Computed values

r²SCAN with spin-orbit coupling gives MgHgSn2As4 [I-4, #82] an E_inv (r2SCAN, negative for inverted bands) of 0.10 eV.
r²SCAN with spin-orbit coupling predicts that CdIn4P4Se [I-4, #82] has an E_inv (r2SCAN, negative for inverted bands) of 0.93 eV.
r²SCAN with spin-orbit coupling predicts that chalcopyrite MgSnAs2 [I-42d, #122] has an E_inv (r2SCAN, negative for inverted bands) of 0.97 eV.
r²SCAN with spin-orbit coupling gives B1 lanthanum phosphide an E_inv (r2SCAN, negative for inverted bands) of 0.23 eV.
r²SCAN with spin-orbit coupling gives Y2MgSn2 [P4/mbm, #127] an E_inv (r2SCAN, negative for inverted bands) of -0.72 eV.
r²SCAN with spin-orbit coupling gives SnGe2As3 [C2/m, #12] an E_inv (r2SCAN, negative for inverted bands) of 0.28 eV.
r²SCAN with spin-orbit coupling gives B1 lanthanum arsenide an E_inv (r2SCAN, negative for inverted bands) of 0.27 eV.
r²SCAN with spin-orbit coupling gives CaTa2N3 [P63/mcm, #193] an E_inv (r2SCAN, negative for inverted bands) of -0.65 eV.
r²SCAN with spin-orbit coupling predicts that zinc-blende indium bismuthide has an E_inv (r2SCAN, negative for inverted bands) of -2.12 eV.
r²SCAN with spin-orbit coupling gives AcAs [Fm-3m] an E_inv (r2SCAN, negative for inverted bands) of 0.26 eV.
r²SCAN with spin-orbit coupling gives In2GeTe [I-42d] an E_inv (r2SCAN, negative for inverted bands) of 0.09 eV.
r²SCAN with spin-orbit coupling predicts that Ni4Au2Si7 [C2/m, #12] has an E_inv (r2SCAN, negative for inverted bands) of -0.39 eV.